ordered Zr₀.₅Ti₀.₅O₂ [#26], substitutional N impurity at the O site (NO) (next to 2 Zr), 1-in-16 replacement / DFT-PBE (remark: doubtful) / total magnetic moment per cell: 1 Bohr magnetons / max. atomic spin moment m_s: 0.607 Bohr magnetons
ZnGa₂Se₄ [#82], substitutional In impurity at the Zn site (InZn), +3% biaxial strain in the (001) plane, 1/5 doping / DFT-PBE (remark: doubtful) / total magnetic moment per cell: 0.249 Bohr magnetons / max. atomic spin moment m_s: 0.053 Bohr magnetons
Mg₂CdZnO₄ [#12], substitutional N impurity at the O site (NO) (next to 1 Cd, 3 Mg and 2 Zn), N doping level: 25% / DFT-r2SCAN (remark: doubtful) / total magnetic moment per cell: 1 Bohr magnetons / max. atomic spin moment m_s: 0.533 Bohr magnetons
zinc-blende GaN, substitutional Si impurity at the N site (SiN), 1-in-16 replacement / PBE+D3(BJ) (remark: doubtful: the moment doesn't fit the electron count, so bands are partly filled on this k-mesh) / total magnetic moment per cell: 0.856 Bohr magnetons / max. atomic spin moment m_s: 0.238 Bohr magnetons